DFT results

| Compound | System | Functional | Remark | Energy of removal at the most favourable site found, using surface ligands where any are needed [eV] |
|---|---|---|---|---|
| structurally rearranged fluorine-bearing amorphous SiO₂ that has adsorbed 0.7 HF molecules per square nanometer | removal of one surface atom as SiF4(g), periodic surface cell, 1.45 nm² in area | rev-vdW-DF2//r2SCAN+rVV10 | not checked against measurements; a rebuilt layer, which a real surface needn't reach; an upper bound; one patch of a glass that a learned potential made | 5.98 |